DFT results

CrSnO2 (P63/mmc, No. 194) by r2SCAN+U -> vibrational free energy F_vib at T = 50 K 60 meV per atom, vibrational free energy F_vib at T = 100 K 58 meV per atom, vibrational free energy F_vib at T = 200 K 47 meV per atom, vibrational free energy F_vib at T = 298 K 29 meV per atom, vibrational free energy F_vib at T = 600 K -64 meV per atom, vibrational free energy F_vib at T = 1000 K -244 meV per atom